compound, space group, system, method, result
Sr2Zn3O5, No. 71, -, r2SCAN meta-GGA, hole mass (harmonic mean over directions) 1.274 m_e
Ag2TcBr6, No. 148, "two-dimensional crystal, 2L", HSE03, work function 6.42 eV